With rev-vdW-DF2, we obtain for Al(C$_2$H$_5$)$_3$I* + ZrI$_3$* → Al(C$_2$H$_5$)$_2$I* + Zr(C$_2$H$_5$)I$_3$* on the Al-terminated (110) surface of D0₂₃ ZrAl$_3$ (remark: this method missed its lab check; a reactant or product has no intact minimum) a barrier height from the separately adsorbed reactants of 0.53 eV.